{"formula": "Ga5Ba6N", "sg": "R-3c", "case": "neutral gallium vacancy (V_Ga) (3-fold site), cell size N_atoms = 24", "xc": "r²SCAN", "density of states within about 0.4 eV of the Fermi energy [states/eV per atom]": 0.502}
{"formula": "Mo2YSi2C", "sg": "P4/mmm", "case": "gallium replacing silicon (Ga_Si), 1-in-16 replacement", "xc": "r²SCAN", "density of states within about 0.4 eV of the Fermi energy [states/eV per atom]": 0.483}